First-principles data

Si(nPr)(OMe)3 adsorbed on amorphous HfO2 with 6.7 OH per nm², coverage 0.42 per nm², intact | r2SCAN+rVV10 (remark: one small patch, and a learned potential made the glass) | closest bonding distance of adsorbate O to surface Hf 2.39 Å | maximum adsorption-induced Si–O bond length change 0.039 Å | maximum adsorption-induced C–O bond length change 0.019 Å